compound & space group & case & theory & result \\
\hline
FeCo$_4$Sn$_5$ & P4/mmm, tetragonal & - & SevenNet-l3i5 (machine-learned potential) & lowest optical phonon at the zone centre (negative if imaginary) 39.24 cm⁻¹ \\
ordered Cs$_{1.5}$K$_{0.5}$AgP & Pm, monoclinic & - & PET-MAD-S 1.6+D3(BJ) (machine-learned potential) & lowest optical phonon at the zone centre (negative if imaginary) 50.80 cm⁻¹ \\
ZrSiTe & - & sheet, +3% uniaxial strain along a shortest lattice vector, other dimensions held & GGA-PBEsol & lowest optical phonon at the zone centre (negative if imaginary) 64.69 cm⁻¹ \\
In$_2$Ti$_2$O$_7$ & C2/m, monoclinic & - & GGA-PBEsol & lowest optical phonon at the zone centre (negative if imaginary) 100.8 cm⁻¹; mean electronic relative permittivity 4.551; long-wavelength refractive index (mean over directions) 2.133 \\
MnRhPdGa & F-43m, cubic & - & PET-OMat-S (machine-learned potential) & lowest optical phonon at the zone centre (negative if imaginary) 142.7 cm⁻¹ \\
K$_2$AuCuSe$_2$ & C2/m, monoclinic & - & r²SCAN & lowest optical phonon at the zone centre (negative if imaginary) 24.97 cm⁻¹ \\
Pd$_5$Si$_3$ & Cmmm, orthorhombic & - & PET-OMat-S (machine-learned potential) & lowest optical phonon at the zone centre (negative if imaginary) -105.5 cm⁻¹ \\
Hf3ZrO8 & P-4m2 & - & GGA-PBEsol & lowest optical phonon at the zone centre (negative if imaginary) 38.80 cm⁻¹; mean electronic relative permittivity 5.249; long-wavelength refractive index (mean over directions) 2.291; birefringence (extraordinary less ordinary index) -0.110 \\
Hf$_2$Mn$_3$Ru & R-3m, rhombohedral & - & PET-OMat-S (machine-learned potential) & lowest optical phonon at the zone centre (negative if imaginary) 107.8 cm⁻¹ \\
Hf$_2$PdNiSi$_4$ & Pm, monoclinic & - & PET-OMat-S (machine-learned potential) & lowest optical phonon at the zone centre (negative if imaginary) 42.03 cm⁻¹ \\
carbon dioxide (CO$_2$) & Pnma, orthorhombic & external pressure of 3 GPa & DFT-LDA & lowest optical phonon at the zone centre (negative if imaginary) 88.21 cm⁻¹ \\
NbRu2Fe & P4/mmm & - & SevenNet-0 (machine-learned potential) & lowest optical phonon at the zone centre (negative if imaginary) 60.84 cm⁻¹ \\
LaPd$_4$Si & Cmmm, orthorhombic & - & MACE-MPA-0 (machine-learned potential) & lowest optical phonon at the zone centre (negative if imaginary) 53.27 cm⁻¹ \\
TaMoO$_5$ & Pmma, orthorhombic & - & PET-MAD-S 1.6 (machine-learned potential) & lowest optical phonon at the zone centre (negative if imaginary) -158.1 cm⁻¹ \\
tricobalt boride (Co$_3$B) & I-42m, tetragonal & - & MACE-MPA-0 (machine-learned potential) & lowest optical phonon at the zone centre (negative if imaginary) -77.75 cm⁻¹ \\
Cr$_8$Ir & I4/mmm, tetragonal & - & PET-OMat-S (machine-learned potential) & lowest optical phonon at the zone centre (negative if imaginary) 105.0 cm⁻¹ \\
PtAgCu$_2$ & P2/m, monoclinic & - & MACE-MPA-0 (machine-learned potential) & lowest optical phonon at the zone centre (negative if imaginary) 49.96 cm⁻¹ \\
Sc$_5$Co$_4$Pb & P4/mmm, tetragonal & - & DFT-LDA & lowest optical phonon at the zone centre (negative if imaginary) 38.99 cm⁻¹ \\
Cd4HgSTe4 & R3m & - & GGA-PBEsol & lowest optical phonon at the zone centre (negative if imaginary) 17.84 cm⁻¹ \\
C$_7$H$_8$O$_2$Te & P-1, triclinic & external pressure of 1 GPa & r2SCAN+D3(BJ) & lowest optical phonon at the zone centre (negative if imaginary) 36.49 cm⁻¹ \\
NaSeO$_4$ & P-1, triclinic & - & MACE-MPA-0 (machine-learned potential) & lowest optical phonon at the zone centre (negative if imaginary) 77.06 cm⁻¹ \\
NbAuIn & P63/mmc & - & GGA-PBEsol & lowest optical phonon at the zone centre (negative if imaginary) 50.82 cm⁻¹ \\
CoNi2Ga3 & P4/mmm & - & GGA-PBEsol & lowest optical phonon at the zone centre (negative if imaginary) 108.3 cm⁻¹ \\
ordered InTe$_{0.5}$Se$_{0.25}$S$_{0.25}$ & R3m, rhombohedral & - & rVV10 & lowest optical phonon at the zone centre (negative if imaginary) 19.98 cm⁻¹ \\